compound & symmetry & theory & remark & result \\
\hline
WMnCoGa & I4/mmm & PBEsol & - & volumetric mass density 12.41 g/cc; average nearest-neighbor distance 2.475 Å; a-axis length 4.063 Å; c-axis length 11.92 Å; average bond length from Co to its 12 closest atoms 2.639 Å; average bond length from Mn to its 12 closest atoms 2.637 Å \\
BaMn2SbAs & I4mm & PBEsol & not the ground state & volumetric mass density 6.902 g/cc; average nearest-neighbor distance 2.607 Å; a-axis length 3.912 Å; c-axis length 13.96 Å; average distance from the Sb site to its 4 nearest neighbors 2.569 Å \\
In3AsSb2 & P63mc & r²SCAN & - & volumetric mass density 5.565 g/cc; average nearest-neighbor distance 2.742 Å; a-axis length 4.521 Å; c-axis length 22.35 Å; average distance from the In site to its 4 nearest neighbors 2.778 Å \\
LaAu4In & F-43m & r²SCAN & - & volumetric mass density 13.57 g/cc; average nearest-neighbor distance 2.980 Å; a-axis length 7.989 Å; average bond length from Au to its 6 closest atoms 2.825 Å \\
YRhSi & P4/nmm & PBEsol & - & volumetric mass density 6.654 g/cc; average nearest-neighbor distance 2.616 Å; a-axis length 4.019 Å; c-axis length 6.795 Å; average distance from the Y site to its 14 nearest neighbors 3.240 Å \\
BaPt3Ni2 & P6/mmm & r²SCAN & - & volumetric mass density 13.33 g/cc; average nearest-neighbor distance 2.658 Å; a-axis length 5.488 Å; c-axis length 4.012 Å; average distance from the Ni site to its 6 nearest neighbors 2.556 Å \\
HfIn2Al & I-4m2 & r²SCAN & - & volumetric mass density 8.852 g/cc; average nearest-neighbor distance 2.936 Å; a-axis length 4.152 Å; c-axis length 9.469 Å; average distance from the Hf site to its 12 nearest neighbors 3.078 Å \\
Ga2Al2B3P7 & I-4m2 & r²SCAN & - & volumetric mass density 3.201 g/cc; average nearest-neighbor distance 2.155 Å; a-axis length 3.540 Å; c-axis length 36.65 Å; average distance from the P site to its 4 nearest neighbors 2.207 Å \\
Ti5Nb & Cmmm & PBEsol & - & volumetric mass density 5.502 g/cc; average nearest-neighbor distance 2.732 Å; a-axis length 4.563 Å; unit-cell parameter b 13.59 Å; c-axis length 3.235 Å; average distance from the Nb site to its 8 nearest neighbors 2.729 Å \\
Ga2AlBP4 & R3m & r²SCAN & - & volumetric mass density 3.435 g/cc; average nearest-neighbor distance 2.212 Å; a-axis length 3.709 Å; c-axis length 36.65 Å; mean first-shell distance at the P site 2.274 Å \\
CsRbAg2BrCl3 & Cm & HSE06 & - & volumetric mass density 3.844 g/cc; average nearest-neighbor distance 2.827 Å; a-axis length 15.16 Å; unit-cell parameter b 4.419 Å; c-axis length 8.003 Å; angle β between the conventional lattice vectors a and c 91.16 deg \\
SnPb2SiO8 & Cmmm & r²SCAN & - & volumetric mass density 8.034 g/cc; average nearest-neighbor distance 1.922 Å; a-axis length 6.685 Å; unit-cell parameter b 6.729 Å; c-axis length 6.334 Å; average distance from the Pb site to its 6 nearest neighbors 2.154 Å \\